DFT results

PBEsol on HSE06 geometries predicts that Mn_Ga in hexagonal GaN (charge +1, spin 3/2, about Cs symmetry, nucleus: Ga with 4 N at 1.93 to 1.95 Å, 3.23 Å from the atom with the most spin, mean of 2 alike) has a ⁶⁹Ga quadrupole coupling constant of 7.26 MHz and a Voronoi spin population of the atom of 0.017 electrons.